Q: What does r²SCAN give for ordered Mg0.5Zn0.5FeF5 (C2, #5) (remark: not the ground state)?
A: The volume per atom is 12.3 Å3/atom.

Q: What does PBE give for Ca2FeH6 (Fm-3m) (on the lattice of Ca2OsH6)?
A: The GH is 35.30 GPa, the Young's modulus E in the Hill approximation is 82.16 GPa, the elastic constant C11 is 105.6 GPa, the elastic constant C12 is 8.30 GPa and the elastic constant C44 is 28.42 GPa.

Q: What does r2SCAN+rVV10 give for YPbPS (P4/mmm, #123) (under biaxial strain of -4.5% in the (001) plane)?
A: The electronic density of states near the Fermi level (within about 0.2 eV) is 0.049 states/eV per atom, the strain energy Es is 77.70 meV atom⁻¹ and the mean in-plane stress (negative in compression) is -12.59 GPa.

Task: estimate the PET-OMat-S+D3(BJ) (machine-learned potential) result for MgCaCl2Br2 (Cm, #8) (remark: without LO-TO splitting).
Answer: top zone-centre optical mode 286 cm⁻¹

Q: What does PBEsol give for In2GaAlO6 (R3) (-4.5% biaxial strain in the (0001) plane) (remark: doubtful)?
A: The hole effective mass mh* harmonically averaged over directions is 1.822 m_0.

Q: What does HSE06 give for zirconium orthosilicate (I-4m2, #119) (at the lattice parameters of ZrTiO4)?
A: The calculated lowest direct bandgap is 4.988 eV.

Q: What does SevenNet-0 (machine-learned potential) give for Hf3CoPd2Ge3 (Amm2, #38)?
A: The K0 is 151 GPa.

Task: estimate the rev-vdW-DF2 result for BeAl (P-6m2, #187) (at 16 gigapascals).
Answer: volume per atom 11.2 Å3/atom

Task: estimate the PET-OMat-S (machine-learned potential) result for CeCuZn (Imm2, #44).
Answer: volume per atom 19.4 Å3/atom

Task: estimate the PBEsol result for Y2MgSe4 (Fd-3m, #227).
Answer: volume per atom 27.4 Å3/atom

Q: What does PBEsol give for Pb3CdSe2Te2 (R3m, #160)?
A: The hole effective mass mh* harmonically averaged over directions is 0.274 m_0.

Task: estimate the PBE result for ordered Ga0.5Al0.5As0.5P0.5 (Pm, #6) (-4.5% axial strain along [010] at fixed cross-section).
Answer: hole effective mass mh* harmonically averaged over directions 0.236 m_0

Q: What does LDA give for Ge4SSe3 (Pm) (at 2 GPa) (remark: doubtful)?
A: The hole effective mass mh* harmonically averaged over directions is 0.442 m_0.

Q: What does PET-OMat-S (machine-learned potential) give for MgZn2O3 (C2/m, #12) (+1.6% uniaxial strain parallel to [100])?
A: The volume per atom is 10.1 Å3/atom.

Task: estimate the PBE result for Ga2PCl (R-3m, #166).
Answer: electronic density of states near the Fermi level (within about 0.2 eV) 0.337 states/eV per atom and average electron speed at the Fermi level 6.759 10⁵ m/s

Q: What does r²SCAN give for ZrAg5Sn2 (Pmm2, #25)?
A: The distance from tin to the furthest atom in its first coordination sphere is 3.400 Å.